Computed values

Compound, Space group, System, Theory, Remark, Defect formation enthalpy ΔHf [eV]
ScNi2Ga, Fm-3m, "neutral Sc vacancy, 32-atom cell, from the pure elements", HSE06, doubtful: it includes the strain energy of another functional's geometry, 3.36
Mg₂RhAu₄, "I4/mmm, No. 139", "neutral Au_Mg, 28-atom cell, from the pure elements", r2SCAN, -, 1.70
Mg₃Sc₆O, "R3̄m, No. 166", "neutral Sc_Mg, 40-atom cell, from the pure elements", PBEsol, -, -0.13
Mg3Zn8Al, Cm, "neutral Al-on-Mg antisite (next to 1 Al, 3 Mg and 12 Zn), 36-atom cell, from the pure elements", r2SCAN, -, 0.76